Within r2SCAN+D3(BJ), Rb incorporated on the Ba sublattice (Rb_Ba) (site 3 of 3) in gamma-Ta2Ba4O9 (P6_3/m) (1 of 8 replaced) (remark: doubtful: it includes the strain energy of another functional's geometry) is found to have a substitutional energy of 4.45 eV.
In incorporated on the Sb sublattice (In_Sb) in BaSbAs2 (C2/m) (1 of 8 replaced) was studied in HSE, where its substitutional energy equals 0.63 eV.
Within GGA-PBEsol, Cr incorporated on the Fe sublattice (Cr_Fe) in FeLi2Br4 (Cmmm) (1 of 4 replaced) is found to have a substitutional energy of -0.59 eV.
A neutral Ge-on-Nb antisite defect (Ge_Nb) in NbZrCGe (P-3m1) (32-atom supercell, referenced to the pure elements) was studied in HSE (remark: doubtful: it includes the strain energy of another functional's geometry), where its ΔEf equals 4.79 eV.
The (010) surface of RuPSe (P21/c) (8.9 Å film) was studied in rev-vdW-DF2, where its E_vac − EF equals 4.91 eV.
Within BEEF-vdW, Ga4AuIr3Sr2 (C222) is found to have a near-Fermi-level density of states (DOS, window half-width ≈ 0.4 eV) of 0.485 states/eV per atom.
Cd3Zn3S2SeTe3 (Cm) was studied in rSCAN (remark: doubtful: it includes the strain energy of another functional's geometry), where its formation energy from the elements equals -0.67 eV atom⁻¹.
Within r²SCAN, Mo2WTaC4 (P3m1) is found to have a lattice parameter a of 2.945 angstrom and a c-axis length of 11.37 angstrom.
Y incorporated on the Ca sublattice (Y_Ca) in ordered Sr0.8Ca0.2O (I4/m) (1 of 4 replaced) was studied in GGA-PBEsol, where its substitutional energy equals -0.05 eV.
the CdLiCsO2 (010) surface (P-1) (16.9 Å thick layer) was studied in BLYP+D3(BJ) (remark: doubtful: it includes the strain energy of another functional's geometry), where its E_surf equals 0.92 J/m^2.
Within r²SCAN, Co incorporated on the Fe sublattice (Co_Fe) (site 3 of 3) in Al2Fe3W2 (R3m) (1 of 12 replaced) (remark: doubtful) is found to have a substitutional energy of -0.21 eV.
Within r²SCAN, P substituting for Se in YTlSSe (P63mc) (1 in 8) is found to have a substitutional energy of 2.70 eV.
Within r²SCAN, Ti2Cd2Tl3CsO8 (P-4) is found to have a formation energy from the elements of -1.93 eV atom⁻¹.
Within HSE12, an ultrathin sheet of GaIn3Te2Se2 (Pm) (1L) is found to have a calculated lowest direct band-gap energy E_dir of 2.207 eV.
Within vdW-DF3-opt1, the TaSi2C3 (110) surface (Cmc2_1) (14.7 Å thick layer) is found to have a near-Fermi-level density of states (DOS, window half-width ≈ 0.2 eV) of 0.332 states/eV per atom.
the epsilon-HFeO2 (100) surface (Pmn2_1) (8.3 Å thick layer) was studied in r2SCAN+rVV10, where its largest on-site spin moment equals 4.173 μ_B.
A neutral La vacancy defect (Vac_La) (8-fold site) in BiSn4La3 (I4/mcm) (32-atom supercell, referenced to the pure elements) was studied in PET-OMat-S (machine-learned potential), where its ΔEf equals 2.45 eV.
An ultrathin sheet of InSeF (C2/m) (1L) was studied in HSE06+BSE, where its exciton binding energy (lowest direct state) equals 1.127 eV and its photon energy of the first optically allowed exciton resonance equals 1.829 eV.
Within r2SCAN+rVV10, LuSbO4 (P4/nbm) is found to have a formation energy from the elements of -2.67 eV atom⁻¹.
Ga substituting for Zn (3-fold site) in PrZn3P3 (P63/mmc) (1 in 18) was studied in GGA-PBEsol, where its lattice parameter a equals 3.979 angstrom, its c-axis length equals 19.56 angstrom, its ⟨d⟩ from the doped site to its 3 NNs equals 2.299 angstrom and its ΔV/V (per-atom volumes) equals 0.223 %.
Within GGA-PBEsol, an ultrathin sheet of BiTeCl (P6_3mc) (3 monolayers) (remark: doubtful: the gap is so narrow that the bands may be inverted) is found to have a conduction-band effective mass of 0.19 m₀.
Within HSE, Ru incorporated on the Pb sublattice (Ru_Pb) in B1 PbTe (1 of 16 replaced) (remark: doubtful: it includes the strain energy of another functional's geometry) is found to have a substitutional energy of 2.14 eV.
Within GGA-PBEsol, Rb8Na4BiAs3 (Imm2) is found to have a mean interatomic distance between arsenic and its 3 nearest neighbouring atoms of 3.144 angstrom.
Within HSE, NiRhV6 (Pm-3) is found to have a calculated energy gap of 0.00 eV.